compound; space group; system; functional; remark; result
Na2MnGeO4; Pc; Cu_{Mn} center, on 1 of 4 sublattice sites; BEEF-vdW; doubtful: the moment doesn't fit the electron count, so bands are partly filled on this k-mesh; "net spin magnetic moment per cell 15.56 Bohr magnetons; largest local spin magnetic moment μ_spin 4.362 Bohr magnetons"
BaCaCuBiO5; P4mm; neutral V_{Ca} center, simulation box of 36 atoms; optB88-vdW; doubtful; "net spin magnetic moment per cell 0.002 Bohr magnetons; largest local spin magnetic moment μ_spin 0.000 Bohr magnetons"
Pb3CdSeTe3; Pmmm; neutral Pb_{Te} center (site 1 of 2), simulation box of 32 atoms; DFT (LDA); doubtful; "net spin magnetic moment per cell 0.399 Bohr magnetons; largest local spin magnetic moment μ_spin 0.114 Bohr magnetons"
Cs2NaInH6; Fm-3m; Sr_{Cs} center, on 1 of 8 sublattice sites; PBE0; doubtful; net spin magnetic moment per cell 1 Bohr magnetons
Fe13Ge3; Pm-3m; Ga_{Fe} center (site 4 of 4), on 1 of 26 sublattice sites; DFT-r2SCAN; doubtful; net spin magnetic moment per cell 63.23 Bohr magnetons
V2Ti2O7; C2/m; Nb_{Ti} center, on 1 of 6 sublattice sites; BEEF-vdW; -; "net spin magnetic moment per cell 13 Bohr magnetons; largest local spin magnetic moment μ_spin 2.058 Bohr magnetons"
cubic La2O3; Ia-3; K_{La} center (site 1 of 2), on 1 of 16 sublattice sites; mBEEF; -; "net spin magnetic moment per cell 2 Bohr magnetons; largest local spin magnetic moment μ_spin 0.132 Bohr magnetons"
elpasolite-type K2LiFeF6; Fm-3m; neutral Li_{i} center, simulation box of 30 atoms; DFT-r2SCAN; -; "net spin magnetic moment per cell 14 Bohr magnetons; largest local spin magnetic moment μ_spin 4.055 Bohr magnetons"